DFT results

With DFT-r2SCAN, we obtain for V5SiC2 (space group I4/mcm, tetragonal) a density ρ of 6.01 g/cm^3, an energy relative to competing phases of 16 meV/atom, a cohesive energy per atom of 6.02 eV atom⁻¹ and a density of states at the Fermi energy of 0.39 per eV per atom.
With optB86b-vdW, we obtain for YPt17O36 (space group P-3m1, trigonal) a density ρ of 10.28 g/cm^3, an energy relative to competing phases of 79 meV/atom and a density of states at the Fermi energy of 0.21 per eV per atom.
Calculations on SrRuSi (space group P4/nmm, tetragonal) with DFT-r2SCAN yield a density ρ of 4.70 g/cm^3, an energy relative to competing phases of -17 meV/atom, a cohesive energy per atom of 4.90 eV atom⁻¹ and a density of states at the Fermi energy of 0.28 per eV per atom.
Calculations on Sn2Te3 (space group R-3m, rhombohedral) with DFT-r2SCAN yield a density ρ of 6.28 g/cm^3, an energy relative to competing phases of 1 meV/atom, a cohesive energy per atom of 2.87 eV atom⁻¹ and a density of states at the Fermi energy of 0.53 per eV per atom.
With DFT-r2SCAN, we obtain for Sc2SeS2 (space group Immm, orthorhombic) a density ρ of 3.39 g/cm^3, an energy relative to competing phases of 13 meV/atom and a cohesive energy per atom of 5.41 eV atom⁻¹.
With r²SCAN0, we obtain for CuMg15Si8O32 (space group C2/m, monoclinic) a density ρ of 3.76 g/cm^3 and an energy relative to competing phases of 54 meV/atom.
Measurements on HfN (Fm-3m) find a density of 14 g/cm³ (theoretical density). Measurements on HfN (NaCl type, Fm-3m) find a cohesive energy of 7.99 eV per atom. Calculations on rock-salt HfN (space group Fm-3m) (no spin) with r²SCAN+rVV10 yield a density ρ of 13.89 g/cm^3, a cohesive energy per atom of 7.71 eV atom⁻¹ and a density of states at the Fermi energy of 0.295 per eV per atom.
With r²SCAN+rVV10, we obtain for AlB2-type BaGa2 a density ρ of 5.40 g/cm^3, a cohesive energy per atom of 3.34 eV atom⁻¹ and a density of states at the Fermi energy of 0.631 per eV per atom.
Experimentally, Ta2B (I4/mcm) has a density of 15.18 g/cm³ (C16, tetragonal, calculated from the unit cell). Calculations on Ta2B (space group I4/mcm, tetragonal) with DFT-r2SCAN yield a density ρ of 15.20 g/cm^3, an energy relative to competing phases of 33 meV/atom, a cohesive energy per atom of 7.95 eV atom⁻¹ and a density of states at the Fermi energy of 0.44 per eV per atom.
With DFT-r2SCAN, we obtain for Sr15CaSc32O64 (space group Fmm2) a density ρ of 4.52 g/cm^3, an energy relative to competing phases of 32 meV/atom and a cohesive energy per atom of 6.65 eV atom⁻¹.
With DFT-r2SCAN, we obtain for Zr5C4 (space group R-3m, rhombohedral) a density ρ of 6.38 g/cm^3, an energy relative to competing phases of 51 meV/atom, a cohesive energy per atom of 7.44 eV atom⁻¹ and a density of states at the Fermi energy of 0.36 per eV per atom.
Calculations on Al54AsN53 (space group R3, rhombohedral) with DFT-r2SCAN yield a density ρ of 3.31 g/cm^3, an energy relative to competing phases of 33 meV/atom and a cohesive energy per atom of 5.75 eV atom⁻¹.
Calculations on Ga4AlN5 (space group I-4m2) with DFT-r2SCAN yield a density ρ of 5.58 g/cm^3, an energy relative to competing phases of 12 meV/atom and a cohesive energy per atom of 4.73 eV atom⁻¹.
With r²SCAN+rVV10, we obtain for LaAl2Ge2 (space group P-3m1, trigonal) a density ρ of 5.04 g/cm^3, an energy relative to competing phases of -30 meV/atom, a cohesive energy per atom of 4.52 eV atom⁻¹ and a density of states at the Fermi energy of 0.35 per eV per atom.
Calculations on LaCO (space group C2/m, monoclinic) with r²SCAN+rVV10 yield a density ρ of 5.41 g/cm^3, an energy relative to competing phases of 49 meV/atom and a cohesive energy per atom of 7.08 eV atom⁻¹.
With DFT-r2SCAN, we obtain for AgO2 (space group P42/mnm, tetragonal) a density ρ of 6.69 g/cm^3, a cohesive energy per atom of 2.58 eV atom⁻¹ and a density of states at the Fermi energy of 0.351 per eV per atom.
With DFT-r2SCAN, we obtain for Bi8In3Nb4MoO28 (space group P1, triclinic) a density ρ of 7.67 g/cm^3, an energy relative to competing phases of 53 meV/atom and a cohesive energy per atom of 5.05 eV atom⁻¹.
Experimentally, ZrTi2O6 (srilankite, Pbcn) has a density of 4.77 g/cm³. With DFT-r2SCAN, we obtain for ZrTi2O6 (space group P-31m, trigonal) a density ρ of 4.72 g/cm^3, an energy relative to competing phases of 40 meV/atom and a cohesive energy per atom of 6.99 eV atom⁻¹.
Calculations on NaSn3Te4 (space group Cmmm, orthorhombic) with r²SCAN+rVV10 yield a density ρ of 6.01 g/cm^3, an energy relative to competing phases of 10 meV/atom, a cohesive energy per atom of 3.13 eV atom⁻¹ and a density of states at the Fermi energy of 0.43 per eV per atom.
Experimentally, CsPrZnTe3 (Cmcm) has a density of 5.379 g/cm³ (orthorhombic, 153 K, calculated from X-ray cell). Calculations on CsPrZnTe3 (space group Cmcm, orthorhombic) with r²SCAN+rVV10 yield a density ρ of 5.31 g/cm^3 and an energy relative to competing phases of -2 meV/atom.
With DFT-r2SCAN, we obtain for MnFe14Si (space group Pm-3m, cubic) a density ρ of 7.57 g/cm^3, an energy relative to competing phases of 29 meV/atom, a cohesive energy per atom of 4.62 eV atom⁻¹ and a density of states at the Fermi energy of 0.47 per eV per atom.
With r²SCAN+rVV10, we obtain for IrSb16Si15Te48 (space group P1) a density ρ of 5.59 g/cm^3, an energy relative to competing phases of 22 meV/atom, a cohesive energy per atom of 3.19 eV atom⁻¹ and a density of states at the Fermi energy of 0.00 per eV per atom.
Calculations on Ba3ZnO4 (space group Pnma) with r²SCAN+rVV10 yield a density ρ of 6.42 g/cm^3, an energy relative to competing phases of 80 meV/atom and a cohesive energy per atom of 4.97 eV atom⁻¹.
With DFT-r2SCAN, we obtain for Li4Sr3P4 (space group Immm, orthorhombic) a density ρ of 3.13 g/cm^3, an energy relative to competing phases of -12 meV/atom and a cohesive energy per atom of 3.38 eV atom⁻¹.